Formula  Space group  Case  Functional  Remark  Result
aqueous [In(C5H7O2)2(H2O)2]⁺  -  octahedral, singlet, ligand bound by 4 carbonyl O; ligand, in any protonation state: acetylacetonate  B3LYP-D4/C-PCM with 12 explicit outer waters  -  d_mean(In–O_carbonyl) 2.160 Å; mean indium–oxygen distance for inner-sphere water ligands 2.185 Å; hydrogen-bond number NHB (donor: solute, acceptor: outer waters) 4; number of solute–outer water hydrogen bonds with the solute as acceptor 3
hydroxyl-terminated α-Al2O3(0001) (15.3 μ-OH/nm²)  -  band of the rock of CH2 bonded to C and Si (mixed with the Si-C stretch of CH2 bonded to C and Si; the lower in wavenumber of 2 such; one mode per cell) at the reacting site after the step O-H* + Si(nPr)Cl3 → O-Si(nPr)Cl2* + HCl, cell covering 1.4 square nanometres  GGA-PBEsol  not checked against measurements; the product may have lower forms; rough, from few k-points  infrared intensity per cell, sum of the two in-plane polarizations 45 km/mol
dissociation of adsorbed AlH3 into AlH2* and H* on Al-terminated NiAl(100)  -  -  rev-vdW-DF2  this method missed its lab check  intrinsic activation energy of the surface step, from the adsorbed reactant 0.40 eV; apparent activation energy relative to the gas-phase reactant -2.48 eV
wurtzite GaN  -  Fe_Ga–S_N center, charge 0, spin 2, about Cs symmetry, nucleus: N with 4 Ga at 1.96 to 1.97 Å, 2.8 Å from the atom with the most spin  r2SCAN on HSE06 geometries  in a test radical the isotropic part was over 25% off the all-electron value  ¹⁴N Fermi contact hyperfine constant 3.83 MHz; dipolar hyperfine coupling T of ¹⁴N (A∥ = A_iso + 2T) 0.45 MHz
Al2Pt  Fm-3m  fluorite, sheared on the (001) plane in the [110] direction, all other stresses relaxed to zero  r²SCAN  -  shear modulus G at small strain 50 GPa
MgO  Fm-3m  Al_Mg–Ti_Mg center, charge +1, spin 1, about C2v symmetry, nucleus: O with 6 Mg at 2.10 Å, 4.71 Å from the atom with the most spin, mean of 2 alike  r2SCAN on HSE06 geometries  in a test radical the isotropic part was over 25% off the all-electron value  isotropic ¹⁷O HFCC -0.71 MHz; axial component of the ¹⁷O hyperfine tensor, (A∥ − A_iso)/2 -0.13 MHz
a-Ga-Zn-O (cation ratio Ga:Zn = 5:1)  -  O atom (bonded to 2 Ga and 1 Zn; 2.49 Å from the defect) at an O vacancy holding one H (charge -1; as H on metal; the missing O was bonded to 3 Ga; nearest metals Ga at 1.5 Å, Ga at 1.5 Å, Ga at 1.8 Å, Ga at 3.3 Å and Ga at 3.5 Å)  HSE06 on r2SCAN geometries  such values missed their lab check; a learned potential made the glass; metals trap two of the electrons  ¹⁷O quadrupolar coupling constant C_Q 6.27 MHz
amorphous multicomponent oxide with In, Ga and Zn cations in a mole ratio of 1:1:4  -  O atom (bonded to 1 In and 3 Zn; to 2 In and 2 Zn without the defect; 3.55 Å from the defect) at interstitial H (charge -1; as a hydroxyl; nearest metals Ga at 2.4 Å, Ga at 2.6 Å, Ga at 2.6 Å, Zn at 2.7 Å and Zn at 2.8 Å)  r²SCAN  not checked against measurements; a learned potential made the glass; it may ionize in a larger cell; metals trap two of the electrons, and in HSE06 such forms are almost never as stable as charge +1; includes a lasting rearrangement of the glass; without the cell's charged background, about 0.2 eV higher per unit of positive charge; with the core hole its sign may differ  O 1s binding energy shift without final-state effects, relative to the O average in the defect-free film -0.34 eV; initial-state O 1s core-level binding energy shift relative to the same atom in the defect-free structure 0.31 eV
2H-AlN  -  Li_Al center, spin state with total moment 2 μB for defect charge 0 and 1 μB for defect charge -1  r²SCAN  the carrier changes its orbital on the way; from an extrapolated curve; such barriers missed their lab check, and real ones can be far lower  classical hole trapping barrier from configuration-coordinate potential energy curves, defect charge -1 before capture 0.02 eV
N on O's site with added H near the interface of amorphous Al2O3 on ZnO(11-20)  -  distance from interface 1 into the ZnO: 2.3 Å  HISS  one site in one model; not checked against measurements  Eb(H) at constant q = +2 (vs. free H atom, Eb > 0 means bound) 3.54 eV; Eb(H) at constant q = 0 (vs. free H atom, Eb > 0 means bound) 4.21 eV; hydrogen binding energy referenced to the isolated atom (Fermi energy at the center of the ZnO bandgap, positive if favorable) 3.95 eV; E_bind(H) (isolated-atom reference, exothermic positive, EF = E_CBM of ZnO) 2.92 eV
reaction Ir(MeCp)* + O* → Ir* + cyclo[C(CH3)CH(O)CHCHCH]* on Ir(100)  -  -  harmonic transition-state theory on RPBE//rev-vdW-DF2  the saddle is only one stage's, and another may be higher; DFT didn't follow the whole path  log10 of the forward rate coefficient in s⁻¹ per surface site at 200 °C, for unit coverages of the reactants -21.4; log10 of the forward rate coefficient in s⁻¹ per surface site at 300 °C, for unit coverages of the reactants -15.6; log10 of the forward rate coefficient in s⁻¹ per surface site at 400 °C, for unit coverages of the reactants -11.6; log10 of the reverse reaction rate per site in s⁻¹ at unit coverages and 300 °C -1.6
Al2O3 on GaN(0001)  -  Al atom (bonded to 4 O at 1.75 to 1.89 Å; 2.4 Å from the defect's centre; 2.2 Å into the amorphous Al2O3 from the interface at the Ga face (0001) of GaN) at an O vacancy with added H (charge +1; 0.7 Å into the amorphous Al2O3 from the interface at the Ga face (0001) of GaN) in a stack  r2SCAN ΔSCF on HSE06 geometries  atoms' shifts narrowly missed their lab check; one small model of the interface; the glass has partly ordered; the frozen core made Al's shifts 12% off in test molecules  EB − ⟨EB⟩ for Al 2p (average taken inside the amorphous Al2O3 without the defect) 0.65 eV